Simulation summary

compound; space group; theory; remark; energy of mixing from Tl3GeF7 and Tl3SiF7 in the P4/mbm structure [meV/atom]
Tl6SiGeF14; Cmmm, no. 65; r2SCAN meta-GGA; doubtful: the cell and its end members may not have kept one structure; 0.244